{"formula": "melt-quenched amorphous InGaZnO₄ (quench rate 3 K/ps)", "case": "O atom (bonded to 2 Ga and 1 Zn; 3.19 Å from the defect) at an O vacancy (charge 0; the missing O was bonded to 1 In, 1 Ga and 2 Zn; nearest metals Ga at 1.6 Å, Zn at 1.9 Å, Zn at 2.5 Å, In at 2.5 Å and Ga at 3.5 Å)", "xc": "HSE06 on r2SCAN geometries", "remark": "such values missed their lab check; a learned potential made the glass", "C_Q(¹⁷O) [MHz]": 4.27}